Computed values

1. SrTiO₃/SrHfO₃ superlattice (perovskite structure, (001) orientation), alternating layers 1 and 3 cation planes thick, mechanically free: DFT-LDA (remark: not checked against measurements) energy of formation from the perovskites, 0.25 SrTiO₃ + 0.75 SrHfO₃ 50.1 meV per formula unit